formula & symmetry & functional & remark & mixing enthalpy with respect to Cm WMo$_2$SSe$_5$ and Cm WMo$_2$STe$_5$ [meV/atom] \\
\hline
WMo$_2$STe$_4$Se & Cm & HSE & doubtful: it includes the strain energy of another functional's geometry & 5.012 \\